We ran GFN1-xTB (tight binding) on WMoS2Se2 (Pm) (remark: doubtful: it relaxed to a cell whose proportions differ from the given one's by over 8%) and found that its volume is 18.3 Å³ per atom.
We ran SCAN on LuSbO4 (P21212) and found that its mean electron effective mass is 0.37 electron masses.